r²SCAN predicts that Hf substituting for Nb in Nb2IrRh in P4/mmm (1 in 16) has a substitution energy of -0.58 eV.
r²SCAN gives Si replacing Sb in BiSbTe in No. 62 (site fraction 1/8) a substitution energy of 1.29 eV.
PBEsol gives Ge substituting for Sn in Sr2Pt4Ga3Sn in P-4m2 (1 in 4) a substitution energy of -0.10 eV.
MACE-MPA-0 (machine-learned potential) predicts that Na replacing Mo in rhombohedral MoB2 (site fraction 1/8) has a substitution energy of 3.59 eV.
PBEsol predicts that As replacing Ge (next to 3 Ge and 1 Sn) in ordered Sn0.6Ge0.4 in No. 8 (site fraction 1/12) has a substitution energy of 0.25 eV.
PBEsol predicts that Sc substituting for Sr in BaSr2S3 in Immm (1 in 10) has a substitution energy of 1.34 eV.
MACE-MPA-0 (machine-learned potential) gives Cr replacing Mo in TiTaWMo in No. 216 (site fraction 1/8) a substitution energy of 0.31 eV.
HSE06 predicts that Au replacing Cu in Pt7Cu2 in No. 162 (site fraction 1/6) (remark: doubtful: it includes the strain energy of another functional's geometry) has a substitution energy of 0.80 eV.
PBEsol gives Te substituting for Se (next to 2 Cd and 4 Mg) in Mg2Cd4S3Se3 in P2/m (1 in 6) a substitution energy of 1.07 eV.
PET-OMat-S (machine-learned potential) gives vanadium replacing Pd in C11b Ti2Pd (site fraction 1/9) a substitution energy of 1.61 eV.
PBEsol gives Zr replacing vanadium in Sc2VNi9 in No. 123 (site fraction 1/4) a substitution energy of -0.51 eV.
PET-OMat-S (machine-learned potential) gives Li substituting for K in RbKHgTe in F-43m (1 in 8) a substitution energy of 0.59 eV.
HSE06 gives Te replacing Ge in orthorhombic CuGeO3 (site fraction 1/6) (remark: not the ground state; doubtful: it includes the strain energy of another functional's geometry) a substitution energy of 4.01 eV.
SevenNet-0 (machine-learned potential) gives Se replacing O (site 1 of 3) in LaB3O6 in No. 15 (site fraction 1/36) a substitution energy of 5.17 eV.
vdW-DF2 predicts that P replacing S (next to 3 Re) in Re3SnS4Te4 in No. 160 (site fraction 1/16) (remark: doubtful: it includes the strain energy of another functional's geometry) has a substitution energy of 0.67 eV.
LDA gives Te replacing As in ordered AlP0.25As0.5Sb0.25 in No. 38 (site fraction 1/12) (remark: doubtful) a substitution energy of 0.81 eV.